r2SCAN with independent particles and HSE06's gap, at 589 nm run on KSr2Ca2Ta3S12 (#122) finished: Δn at 589 nm (for hν < direct Eg) = 0.051, n at 589 nm (for ħω < direct Eg) = 2.29
r2SCAN with independent particles and HSE06's gap, at 589 nm run on pseudobrookite-type MgTi2O5 finished: Δn at 589 nm (for hν < direct Eg) = 0.100, n at 589 nm (for ħω < direct Eg) = 2.15
r2SCAN with independent particles and HSE06's gap, at 589 nm run on AgSnF7 (Cm) finished: Δn at 589 nm (for hν < direct Eg) = 0.326, n at 589 nm (for ħω < direct Eg) = 1.76
r2SCAN+rVV10 with independent particles and HSE06's gap, at 589 nm run on HgCd2Br6 (#162) finished: Δn at 589 nm (for hν < direct Eg) = 0.028, n at 589 nm (for ħω < direct Eg) = 2.15
r2SCAN+rVV10 with independent particles and HSE06's gap, at 589 nm run on Cs2Br5Cl (P21/m) finished: Δn at 589 nm (for hν < direct Eg) = 0.796, n at 589 nm (for ħω < direct Eg) = 2.13
r2SCAN with independent particles and HSE06's gap, at 589 nm run on BaSbS3 (#14) finished: Δn at 589 nm (for hν < direct Eg) = 0.108, n at 589 nm (for ħω < direct Eg) = 2.46
r2SCAN+rVV10 with independent particles and HSE06's gap, at 589 nm run on CdCl2 (#166) finished: Δn at 589 nm (for hν < direct Eg) = 0.043, n at 589 nm (for ħω < direct Eg) = 1.88
r2SCAN+rVV10 with independent particles and HSE06's gap, at 589 nm run on ScGa2Cl4F (#123) finished: Δn at 589 nm (for hν < direct Eg) = 0.036, n at 589 nm (for ħω < direct Eg) = 2.10
r2SCAN with independent particles and HSE06's gap, at 589 nm run on NaSbO2 (#15) finished: Δn at 589 nm (for hν < direct Eg) = 0.236, n at 589 nm (for ħω < direct Eg) = 2.14
r2SCAN with independent particles and HSE06's gap, at 589 nm run on Rb6(TeO3)TeF2 (#156) finished: Δn at 589 nm (for hν < direct Eg) = 0.072, n at 589 nm (for ħω < direct Eg) = 1.87
r2SCAN with independent particles and HSE06's gap, at 589 nm run on Ba2Cu2HgO4 (#12) finished: Δn at 589 nm (for hν < direct Eg) = 0.115, n at 589 nm (for ħω < direct Eg) = 2.17
r2SCAN+rVV10 with independent particles and HSE06's gap, at 589 nm run on CsBr2F (#123) finished: Δn at 589 nm (for hν < direct Eg) = 0.937
r2SCAN with independent particles and HSE06's gap, at 589 nm run on TiNbSbO6 (#9) finished: Δn at 589 nm (for hν < direct Eg) = 0.094, n at 589 nm (for ħω < direct Eg) = 2.44
r2SCAN+rVV10 with independent particles and HSE06's gap, at 589 nm run on Cs2PtS2 (#71) finished: Δn at 589 nm (for hν < direct Eg) = 0.667, n at 589 nm (for ħω < direct Eg) = 2.47
r2SCAN+rVV10 with independent particles and HSE06's gap, at 589 nm run on RbSnCl3 (#63) finished: Δn at 589 nm (for hν < direct Eg) = 0.190, n at 589 nm (for ħω < direct Eg) = 2.07
r2SCAN+rVV10 with independent particles and HSE06's gap, at 589 nm run on SrSbBr2F5 (#2) finished: Δn at 589 nm (for hν < direct Eg) = 0.889, n at 589 nm (for ħω < direct Eg) = 2.13